At the PBEsol level, RuCoPtAg (Pmmm) (pressure: 1.5 GPa) shows a longest distance from Ru to its first shell of neighbours of 2.735 Å and a change in volume of -0.777 %.

At the PBEsol level, marcasite-type ruthenium diarsenide (uniaxial strain ε = +1.5% along [010]) shows a longest distance from Ru to its first shell of neighbours of 2.471 Å and a mean transverse strain of -0.272 %.

According to PBEsol, BaSrRu2O6 (Amm2) (-0.5% uniaxial strain along [001]) has a longest distance from Ru to its first shell of neighbours of 2.043 Å and a mean transverse strain of 0.132 %.

According to PBE, RuCo2NiSi8 (C2/m) ((010)-plane biaxial strain: +0.5%) has a longest distance from Ru to its first shell of neighbours of 2.469 Å and a strain normal to the (010) plane of -0.542 %.

At the PBEsol level, RuCuAl (Fmmm) (+1.6% uniaxial strain along [001]) shows a longest distance from Ru to its first shell of neighbours of 2.916 Å and a mean transverse strain of -0.501 %.

According to PBE, RuCoPtSi6 (Imm2) ((100)-plane biaxial strain: -1%) has a longest distance from Ru to its first shell of neighbours of 2.454 Å and a strain normal to the (100) plane of 1.287 %.

According to PBEsol, Ru3Ir (Imm2) has a longest distance from Ru to its first shell of neighbours of 2.703 Å.

At the PBE level, ordered RuGe0.5Si0.5 (P21) (uniaxial strain ε = -1.5% along [010]) shows a longest distance from Ru to its first shell of neighbours of 2.981 Å and a mean transverse strain of 0.562 %.